pathway for SiH(SiH3) insertion into the H3Si-PH2 bond by MP2 (PySCF) => insertion TS energy relative to isolated reactants -47.05 kJ/mol